{"formula": "vanadium diphosphide (VP2)", "sg": "C2/m, monoclinic", "case": "(100) slab, outermost layer P, subsurface P and V", "xc": "DFT (r2SCAN)", "γ_surf [J/m2]": 1.76}
{"formula": "intermetallic UCoGa5", "sg": "P4/mmm, tetragonal", "case": "(001) slab, outermost layer a half layer of Co, subsurface 2 Ga", "xc": "DFT (r2SCAN)", "γ_surf [J/m2]": 1.56}
{"formula": "CuFeO3SSr2", "sg": "P4/nmm, tetragonal", "case": "(101) slab, outermost layer O, subsurface Fe", "xc": "DFT (r2SCAN)", "γ_surf [J/m2]": 0.90}
{"formula": "rutile vanadium dioxide", "sg": "P4_2/mnm, tetragonal", "case": "(110) slab, outermost layer O, subsurface V2O2", "xc": "DFT (r2SCAN)", "γ_surf [J/m2]": 0.32}